DFT results

With r²SCAN, we obtain for a Zr substitutional on Hf in HfAsP (P4/nmm) (1/8 substitution) a lattice constant a of 3.628 Å, a lattice constant c of 7.993 Å and a relative variation of the volume per atom of 0.504 %.
Calculations on InGa7P2As6 (Cm) with HSE yield a lattice constant a of 4.003 Å, a b of 6.943 Å and a lattice constant c of 13.80 Å.
Calculations on Ga3N2P (Imm2) with HSE yield a lattice constant a of 3.398 Å, a b of 10.25 Å, a lattice constant c of 4.796 Å, a density ρ of 5.331 g/cc, an average nearest-neighbor distance ⟨dNN⟩ of 2.019 Å and a shortest interatomic distance d_min of 1.964 Å.
With HSE, we obtain for CsLiCdTe2 (I-4m2) a lattice constant a of 4.664 Å, a lattice constant c of 15.89 Å, a density ρ of 4.876 g/cc, an average nearest-neighbor distance ⟨dNN⟩ of 3.096 Å and an average distance d_avg from Cs to the 8 nearest atoms of 4.028 Å.
Calculations on a Cr substitutional on Co in CoOsF6 (R-3) (1/4 substitution) with r²SCAN yield a lattice constant a of 5.006 Å, a lattice constant c of 13.86 Å, an average nearest-neighbor distance at the 6-coordinate dopant site of 1.931 Å and a relative variation of the volume per atom of -0.709 %.
Calculations on InAl5P3As3 (P3m1) with r²SCAN yield a lattice constant a of 3.702 Å and a lattice constant c of 18.03 Å.
With r²SCAN, we obtain for an Ag substitutional on Ni (12-fold site) in Ni5InP (P4/mmm) (1/20 substitution) a lattice constant a of 3.681 Å, a lattice constant c of 6.402 Å, an average nearest-neighbor distance at the 12-coordinate dopant site of 2.688 Å and a relative variation of the volume per atom of 2.154 %.
With r²SCAN, we obtain for InMnVF6 (P312) a lattice constant a of 5.489 Å and a lattice constant c of 5.723 Å.
Calculations on a Ga substitutional on Hg in KHgC2N2I (Cmcm) (1/6 substitution) with r²SCAN yield a lattice constant a of 4.449 Å, a b of 15.89 Å, a lattice constant c of 9.831 Å, an average nearest-neighbor distance at the 2-coordinate dopant site of 1.988 Å and a relative variation of the volume per atom of -0.484 %.
Calculations on an As substitutional on Te (site 1 of 3) in magnesium telluride (R3m) (1/21 substitution) with HSE yield a lattice constant a of 4.579 Å, a lattice constant c of 33.24 Å, an average nearest-neighbor distance at the 4-coordinate dopant site of 2.695 Å and a relative variation of the volume per atom of -0.687 %.
With GGA-PBEsol, we obtain for AgMnSe2 (R3m) (remark: not the ground state) a lattice constant a of 3.688 Å and a lattice constant c of 20.83 Å.
With GGA-PBEsol, we obtain for TaMnIrRh (I-4m2) a lattice constant a of 3.907 Å and a lattice constant c of 7.441 Å.